Computed values

formula; space group; system; method; remark; electron work function [eV]
TaMn₂Si (110); Fm-3m, no. 225; thickness t = 4.1 Å; HISS; doubtful; 4.37
MgNiP (100); P4/nmm, no. 129; thickness t = 5.6 Å; SCAN+rVV10; -; 4.28
TaVCrC₂ (11-20); R3m, no. 160; thickness t = 5.9 Å; HISS; doubtful; 3.81
MoGaO₄ (110); I4₁md, no. 109; thickness t = 4.6 Å; PBEsol; -; 5.06
Ti₂Pd; -; (101)-cut slab, ≈12 Å thick, Ti → Hf substitution at the outermost Ti sites; WC; -; 2.92
Ag7Cu3; P4/mmm; (101) surface, 8.4 Å film; PBEsol; -; 4.41
Pd₂AgZn₆ (10-10); P-62m, no. 189; thickness t = 12.8 Å; vdW-DF-C09; -; 4.16
Mg₄AgGa₅ (110); P4/mmm, no. 123; thickness t = 8.5 Å; HSE06; -; 3.94
Fe₃Sn (111); Pm-3m, no. 221; thickness t = 6.5 Å; TM; -; 4.51
NiPS (100); Pca2₁, no. 29; thickness t = 10.9 Å; r²SCAN; -; 5.24
Ti₂RhSi₂ (001); C2/m, no. 12; thickness t = 7.9 Å; r²SCAN; -; 3.91
GdPdBi; -; (110) film, about 12 Å thick, with Y for the outermost Gd; PBEsol; -; 3.73
CrPt₃ (0001); P6₃/mmc, no. 194; thickness t = 6.7 Å; r2SCAN+rVV10; -; 5.37
MgTaRh₂ (110); P4/mmm, no. 123; thickness t = 8.6 Å; rev-vdW-DF2; -; 4.65
AgAuS₂ (010); C2/m, no. 12; thickness t = 5.4 Å; r²SCAN; -; 5.43
TiTaIr₂ (110); P4/mmm, no. 123; thickness t = 6.1 Å; HISS; -; 4.60
Ti₃RuZn₂; -; (101)-cut slab, thickness ≈ 9 Å, indexed as {310} in the underlying cubic cell, Zr substituted for the outermost Ti; HSE12s; doubtful; 3.53
HfNb₁₁ (010); Cmmm, no. 65; thickness t = 20.9 Å; PBEsol; -; 4.64
Pd₂Te₂SeS; -; Br_Se in a sheet, 1/4 substitution; r²SCAN; doubtful; 6.13
PtAu₄Ag₄ (100); I4/mmm, no. 139; thickness t = 8.5 Å; SOGGA; -; 4.46
MgY₂Sc (110); P4/mmm, no. 123; thickness t = 12.4 Å; optPBE-vdW; -; 3.25
Hf₂C (11-20); R-3m, no. 166; thickness t = 8.1 Å; mBEEF; -; 3.26
Hf₂Zr₂CN (100); Cmmm, no. 65; thickness t = 7.5 Å; GAM; -; 3.38
Hf₃PtCu₂Zn₃ (10-10); P-62m, no. 189; thickness t = 17.7 Å; HSE06; -; 3.85